Computed values

DFT-PBE run on UFe2Si2 in I4/mmm finished: volume = 14.5 Å³/atom
r2SCAN+U run on Ba3Mo2O2(PO4)4 in P-1 (remark: the magnetic order is undecided) finished: magnetic moment = 0.07 μB/atom
DFT-r2SCAN run on K3Au3BiSb in R3m finished: formation energy = -0.50 eV/atom
G0W0 from r2SCAN run on ordered Cs0.625Na0.375Br in Pmmm, gap: G0W0, wavelength: 589, thickness: 500 finished: calculated band gap by G0W0 to which the spectrum is moved = 6.38 eV